First-principles data

When Zn in place of one Zr atom 1.1 Å below the Si-terminated ZrSi2(021) surface (axes c < a < b, Zn relaxes off the site) is calculated with RPBE on rescaled rev-vdW-DF2 geometries (remark: the same calculation in rev-vdW-DF2 missed its lab check on pure metals), the substitution energy E_sub (Zn on the Zr site, elemental solid reference states) is 2.75 eV and the E_segr from a like site at 4.6 Å depth to this site (negative if exothermic) is -1.13 eV.

When HBr on GaAs(100)-(2×2) whose top layer is As dimers, each capped by one H (non-dissociative adsorption, θ = 0.78 nm⁻²) is calculated with rev-vdW-DF2//r2SCAN+rVV10 (remark: not checked against measurements), the adsorbate binding energy Eb (more negative = stronger binding) is -0.31 eV.

When the dissociation of adsorbed Ir(CH2CHCH2)3 into adsorbed Ir(CH2CHCH2)2(CH2CHCH) and H on O-precovered Ir(111) (7.4 O atoms per nm²) (surface cell area 1.61 nm²) is calculated with RPBE//rev-vdW-DF2 (remark: the barrier may be too low, as DFT didn't follow the whole path; the reactant is unbound in this method, so this means little), the Ea from the adsorbed reactant is 1.04 eV.

We ran harmonic transition-state theory on rev-vdW-DF2 on the reaction vtms* → Si(CH3)2(CHCH2)* + CH3* on Al/Cu-terminated θ-CuAl2(101) (vtms: vinyltrimethylsilane, SiC5H12) (remark: this method missed its lab check on barriers) and found that its log10 of the rate constant of the forward reaction in s⁻¹ at 200 °C is -2.0, its log10 of the rate constant of the forward reaction in s⁻¹ at 300 °C is 0.6, its log10 of the rate constant of the forward reaction in s⁻¹ at 400 °C is 2.5, its lg(k_rev/s⁻¹) at 300 °C, site-normalised, unit coverages is 1.9 and its reactive sticking coefficient at 300 °C (log10) is -9.8.

We ran RPBE//rev-vdW-DF2 on the reaction Ni(PF3)* → Ni* + PF3* on Ni-terminated δ-Ni2Si(100) (axes b < a < c) precovered with 8.6 SiCl per nm² (surface cell area 1.05 nm²) (remark: this method puts whole depositions too far uphill; the layer rearranges into a higher form than its reference, and a lower one may exist; the layer rearranges into a lower form than its reference; the layer has a lower arrangement that the search missed) and found that its reaction energy relative to isolated adsorbed species, without coadsorbate interactions is -1.04 eV.

We ran r2SCAN+rVV10 on r2SCAN geometries on an isolated Co atom dissolved in a-SiOₓ of composition x = 1.5 (ensemble mean over amorphous models, lowest-energy site in each) (remark: not checked against measurements; the glass is a bond-switching model) and found that its donor level (0/+) above Ev is 1.07 eV and its acceptor level (-/0) above Ev is 1.90 eV.

We ran HSE06 ΔSCF on a Si atom (bonded to 3 Si at 2.38 to 2.41 Å; 0.0 Å from the defect's centre; 0.5 Å into the Si0.75Ge0.25 from the interface) at a Si dangling bond (backed by three Si) (charge -1; 0.5 Å into the Si0.75Ge0.25 from the interface) in a stack of SiO2 on Si0.75Ge0.25(001) strained to Si (remark: atoms' shifts narrowly missed their lab check; one small model of the interface; the alloy is an ordered stand-in; the frozen core made Si's shifts 12% too large in test molecules) and found that its Si 2p core-level shift relative to the same atom in the defect-free structure is -1.54 eV.

We ran HISS on Co_Y in cubic Y2O3 (on Y bonded to 6 O at 2.28 Å on average, magnetization 4 μB per cell at charge 0 and 3 μB per cell at charge -1) (remark: such values missed their lab check) and found that its Eem^vert (e⁻ capture, initial q = 0) is 2.78 eV and its vertical defect-to-conduction-band transition energy, initial charge -1 is 5.36 eV.

When the transition state of the gas-phase ligand exchange ZrF4 + SiH2Cl2 → ZrHF3 + SiHCl2F (singlet path, step 1 of 2) is calculated with ωB97X-D3(BJ), the Zr–F distance (bond broken in the reaction) is 2.21 Å, the Zr–F Mayer BO (bond cleaved in the reaction) is 0.31, the Si–H distance (bond broken in the reaction) is 1.60 Å, the Si–H Mayer BO (bond cleaved in the reaction) is 0.64, the Zr–H distance (bond formed in the reaction) is 2.09 Å and the MBO(Zr–H) for the bond formed during the reaction is 0.30.

We ran HSE06 on r2SCAN geometries on an O atom (bonded to 1 Ga and 2 Zn; 2.98 Å from the defect) at an O vacancy (charge 0; the missing O was bonded to 1 Ga and 3 Zn; nearest metals Zn at 1.4 Å, Zn at 1.8 Å, Zn at 1.9 Å, Ga at 3.0 Å and Zn at 3.4 Å) in amorphous gallium-zinc oxide (1:5 Ga:Zn) (remark: such values missed their lab check; a learned potential made the glass; includes a lasting rearrangement of the glass) and found that its ¹⁷O quadrupole coupling constant (C_Q) is -4.85 MHz.

We ran HSE06 on r2SCAN geometries on a Zn atom (bonded to 3 O; to 4 O without the defect; 1.77 Å from the defect) at an O vacancy (charge 0; the missing O was bonded to 4 Zn; nearest metals Zn at 1.6 Å, Zn at 1.8 Å, Zn at 1.9 Å, Zn at 2.1 Å and Zn at 3.5 Å) in amorphous indium-zinc oxide (1:3 In:Zn) (remark: such values missed their lab check; a learned potential made the glass) and found that its ⁶⁷Zn C_Q is 12.6 MHz.

When an O atom (bonded to 2 In and 1 Ga; 3.95 Å from the defect) at interstitial H (charge +1; as a hydroxyl; nearest metals Ga at 2.4 Å, In at 2.6 Å, In at 2.6 Å, In at 2.7 Å and In at 2.9 Å) in amorphous indium-gallium oxide (1:1 In:Ga) is calculated with DFT-r2SCAN (remark: such values missed their lab check; a learned potential made the glass; the sign means little, as η is near 1), the ¹⁷O quadrupole coupling constant (C_Q) is 2.61 MHz and the quadrupolar asymmetry parameter ηQ is 0.95.